Calculations on I41/amd BaCu2O2(100) on F-43m AlAs(110) with r²SCAN+rVV10 with HSE06 band edges yield a VBO (film − the substrate) of -0.0666 eV and a CBO (film − the substrate) of 0.538 eV.

With r²SCAN+rVV10 with HSE06 band edges, we obtain for Pbcn BiVO4(010) on P-3m1 La2O3(01-11) a VBO (film − the substrate) of -0.652 eV and a CBO (film − the substrate) of -2.38 eV.